DFT results

Sn4Ge4Se5Te3 (space group Pm) by rev-vdW-DF2 → volume 27.4 Å³/atom
La3Pt2NiZn3 (space group P-62m), neutral Pt vacancy, 27-atom cell, from the pure elements by HSE (remark: doubtful: it includes the strain energy of another functional's geometry) → formation energy 2.35 eV
HfPd2Ag (space group P4/mmm), Sc substituting for Hf, 1 in 8 by r²SCAN → density of states within about 0.4 eV of the Fermi level 0.316 states/eV per atom
Ta4Nb5W (space group Amm2) by HSE → calculated band gap 0.00 eV